Simulation summary

DD-PBE0 on HSE06 geometries predicts that a defect pair of a sulfur atom occupying an oxygen lattice site and the copper interstitial in monoclinic HfO₂ [#14] (charge +2, spin 1/2, on the O site with 3 Hf at a mean 2.08 Å, about C1 symmetry, nucleus: Cu with 3 O at 1.91 to 1.95 Å, 1 S at 2.25 Å and 2 Hf at 2.60 to 2.61 Å, part of the defect and with the most spin) (remark: transition-metal guests' couplings missed their lab check; the orbital term is left out, and may be large) has a dipolar ⁶³Cu hyperfine coupling A_dip (A∥ = A_iso + 2A_dip) of -223 MHz.
r²SCAN-D4//ωB97X-D3(BJ) gives the gas-phase protolysis ScCl3 + CH3C(O)OH → Sc(CH3C(O)O)Cl2 + HCl (remark: the same calculation in ωB97M-V missed its lab check on activation energies; the saddle lies below the separated products) an enthalpic barrier at 298 K from infinitely separated reactants along the singlet reaction path of -92.0 kJ/mol.